First-principles data

compound  space group  theory  me* [m_0]
ordered BeGeSb₀.₅P₁.₅  C2  HSE06 with spin-orbit coupling where it matters, over all directions  0.40
GaAl2N3  Cm  HSE06 with spin-orbit coupling where it matters, over all directions  0.28
Al₂InN₃  Cmc2₁  HSE06 with spin-orbit coupling where it matters, over all directions  0.29